{"formula": "Pb₂SnS₂Te", "sg": "P3̄m1, No. 164", "case": "(112̄0)-oriented surface, thickness t = 8.5 Å", "xc": "DFT-PBEsol", "ionisation energy [eV]": 4.48}
{"formula": "strontium zinc fluoride (SrZnF₅)", "sg": "C2/c, No. 15", "case": "point defect La_{Sr}, 1/4 substitution", "xc": "r²SCAN+D4+SOC", "remark": "doubtful: the average over energy may be far from the value at the Fermi level itself, and can even change the other way", "N(E) within ~0.4 eV of E_F [states/eV per atom]": 0.490}
{"formula": "MgSc₄AgZn₂ intermetallic", "sg": "R3̄m, No. 166", "xc": "r²SCAN-L", "N(E) within ~0.4 eV of E_F [states/eV per atom]": 0.875}
{"formula": "francium silver indium chloride (Fr₂AgInCl₆)", "sg": "Fm3̄m, No. 225", "case": "neutral point defect V_{Cl}, pure-element reservoirs, 40-atom supercell", "xc": "DFT-PBEsol", "E_form [eV]": 2.42}
{"formula": "MgZr₄Zn intermetallic", "sg": "P4/mmm, No. 123", "case": "(110)-oriented surface, thickness t = 6.6 Å", "xc": "DFT (LDA)", "work function Φ [eV]": 3.28}
{"formula": "InGaSSe", "sg": "Pmn21", "case": "(100) surface, 7.8 Å film", "xc": "DFT-PBEsol", "average nearest-neighbor distance ⟨d_NN⟩ [Å]": 2.452, "slab thickness between the outermost nuclei [Å]": 8.750, "separation of the closest pair of atoms [Å]": 2.289}
{"formula": "Zr₂SSe₃", "sg": "P1̄, No. 2", "xc": "HSE06+D3(BJ)", "calculated band gap [eV]": 0.93}
{"formula": "tin silicide (SnSi₁₁)", "sg": "Pm, No. 6", "case": "point defect As_{Si} (site 6 of 11), 1/22 substitution", "xc": "DFT-r2SCAN", "lattice constant a [Å]": 6.828, "unit-cell parameter b [Å]": 3.913, "cell parameter along the c axis [Å]": 9.547, "mean distance between the dopant and its 4 nearest neighbours [Å]": 2.463, "relative change in volume per atom [%]": 0.207}
{"formula": "PtCu intermetallic", "sg": "Pm3̄m, No. 221", "xc": "DFT-r2SCAN", "average volume per atom [A^3/atom]": 13.4}
{"formula": "CdAl₄As₄Se", "sg": "R3m, No. 160", "case": "(112̄0)-oriented surface, thickness t = 6.1 Å", "xc": "DFT (LDA)", "ionisation energy [eV]": 5.55}
{"formula": "Ge₈SSe₅Te₂", "sg": "Pm, No. 6", "case": "point defect Ga_{Ge} (site 6 of 8), 1/16 substitution", "xc": "SCAN", "remark": "doubtful: it includes the strain energy of another functional's geometry", "substitution energy [eV]": 0.23}
{"formula": "In₃GaSe₃S", "case": "point defect Zn_{Ga} (next to 1 In, 1 S and 2 Se) in a sheet, 1/4 substitution", "xc": "DFT-r2SCAN", "EA [eV]": 5.58}
{"formula": "tantalum cobalt boride (TaCo₂B₄)", "sg": "Immm, No. 71", "case": "(001)-oriented surface, thickness t = 12.4 Å", "xc": "HISS", "remark": "doubtful: it includes the strain energy of another functional's geometry", "surface energy σ [J m⁻²]": 3.25}
{"formula": "ZrMoSi", "sg": "Pnma", "case": "(100) surface, 6.9 Å film", "xc": "HISS", "remark": "doubtful: it includes the strain energy of another functional's geometry", "surface energy σ [J m⁻²]": 3.29}
{"formula": "Ga₄Al₃P₂As₅", "sg": "Cm, No. 8", "case": "neutral point defect V_{As} (site 5 of 5), periodic cell with 42 atoms", "xc": "DFT-HSE06", "calculated maximum bandgap in the neighbourhood of the Fermi energy [eV]": 0.835, "calculated energy separation between the highest filled and lowest empty states [eV]": 0.589, "M_tot per cell [Bohr magnetons]": 1, "maximum atom-resolved spin moment [Bohr magnetons]": 0.180}
{"formula": "LaY₂ScIn₄ intermetallic", "sg": "R3̄m, No. 166", "case": "(101̄0)-oriented surface, thickness t = 7.6 Å", "xc": "DFT-PBEsol", "work function Φ [eV]": 3.32}